{"compound": "tetragonal TiAlN2", "space_group": "I41/amd", "system": "vacancy-mediated migration of Zn, ordered alloy, substitutional on the N site, paired with a N vacancy", "method": "r²SCAN", "Bader charge of Zn (in the lowest state) [e]": -1.93, "magnetic moment of Zn (in the lowest state) [μB]": 0.0, "relaxation volume (in the lowest state) [Å³]": 13.0, "shortest Zn-Al distance (in the lowest state) [Å]": 2.16, "shortest Zn-Ti distance (in the lowest state) [Å]": 2.28}
{"compound": "bare a-InGaZnO4", "system": "surface Zn atom (bonded to 3 O, and to Cl of the adsorbate; 1.7 Å below the adsorbate-free surface's top heavy atom) beside intact adsorbed Si2Cl6, at a coverage of 0.86/nm²", "method": "r²SCAN on r²SCAN+rVV10 geometries", "remark": "one small patch, and a learned potential made the glass; at best metastable, as a reacted form is lower", "Bader charge of Zn (ground state) [e]": 1.28, "Bader charge of Zn (with the core hole, counting its charge) [e]": 1.86}